Simulation summary

Task: estimate the RPBE result for the bcc Mo Σ9 (114)[1-10] symmetrical tilt grain boundary containing Cu (1.19 solute atoms per nm²) (remark: the same calculation in r2SCAN missed its lab check).
Answer: segregation energy from its most stable site in bulk Mo (negative if bound) (most stable site) -0.87 eV